1. Mo3B (Cmcm, no. 63): r²SCAN root-mean-square Fermi velocity 3.89 10⁵ m/s, plasma frequency along a 3.84 eV, plasma frequency along b 4.19 eV, plasma frequency along c 4.87 eV
2. Ta2CN (P4/mmm, no. 123): r²SCAN root-mean-square Fermi velocity 10.08 10⁵ m/s
3. Y2Ni2Sn (Immm): r²SCAN root-mean-square Fermi velocity 3.88 10⁵ m/s
4. HfSc3N4 (Cmmm, no. 65): r²SCAN root-mean-square Fermi velocity 8.80 10⁵ m/s, plasma frequency along a 5.23 eV, plasma frequency along b 5.02 eV, plasma frequency along c 5.22 eV
5. MnCrSc (Amm2, no. 38): r²SCAN root-mean-square Fermi velocity 0.99 10⁵ m/s, plasma frequency along a 1.01 eV, plasma frequency along b 1.01 eV, plasma frequency along c 1.11 eV
6. Y2IrGa3 (P63/mmc): r²SCAN root-mean-square Fermi velocity 4.15 10⁵ m/s, plasma frequency along a 2.49 eV, plasma frequency along b 2.49 eV, plasma frequency along c 3.12 eV
7. ScGe2 (Cmcm): r²SCAN root-mean-square Fermi velocity 7.70 10⁵ m/s, plasma frequency along a 5.55 eV, plasma frequency along b 4.20 eV, plasma frequency along c 6.62 eV
8. OsIr3 (Pm-3m): r²SCAN root-mean-square Fermi velocity 7.61 10⁵ m/s, plasma frequency along a 9.44 eV, plasma frequency along b 9.44 eV, plasma frequency along c 9.44 eV